Calculated properties

At the r²SCAN level, the (100) surface plane of Ir1 Mg1 Nd4 (F-43m) (2 Ir termination above 2 Nd) shows an electron work function of 3.2 eV.

According to r2SCAN+rVV10, the (001) surface plane of Ag1 Br1 H3 N1 (P21/m) (H termination above 2 H, from the bulk band edges) has an E_vac − E_CBM of 2.4 eV.